Calculated properties

Q: What does EAM (force field) give for Ti6WAl5 (010) [Cmmm] (6.2-Å-thick slab)?
A: The surface energy is 1.01 J/m².

Q: What does HISS give for IrCo (10-10) [P-3m1] (9.2-Å-thick slab)?
A: The density of states within about 0.2 eV of the Fermi level is 0.379 states/eV per atom, the spin polarisation near the Fermi level is 5.18 % and the largest spin moment on one atom is 2.283 μB.

Q: What does WC give for Cl substituting for S in Na3VO3S [R3c] (1 in 4)?
A: The net spin moment of the cell is 1 μB and the largest spin moment on one atom is 0.735 μB.

Task: estimate the GAM result for a substitutional Ag impurity at the Pt site (14-fold site) in Pt3NiAl4 [P4/mmm] (on 1 of 12 sublattice sites).
Answer: density of states within about 0.4 eV of the Fermi level 0.366 states/eV per atom

Q: What does PET-OMat-S (machine-learned potential) give for Ni4InSn6 [I-42m]?
A: The volume is 20.0 Å³ per atom.

Task: estimate the PBEsol result for YHf4Ru5 [P4/mmm].
Answer: density of states within about 0.2 eV of the Fermi level 0.238 states/eV per atom, shear modulus (Hill average) 92.85 GPa, Young's modulus (Hill average) 239.3 GPa, elastic constant C11 362.9 GPa, elastic constant C12 108.1 GPa and elastic constant C13 101.5 GPa

Q: What does HSE06 give for the (010) surface of MnB4 [Pnnm] (13.3 Å film) (remark: doubtful: it includes the strain energy of another functional's geometry)?
A: The surface energy is 4.09 J/m².

Q: What does PBEsol give for a substitutional Ag impurity at the Pd site in ScPdP [P31m] (on 1 of 9 sublattice sites)?
A: The substitution energy is 1.40 eV.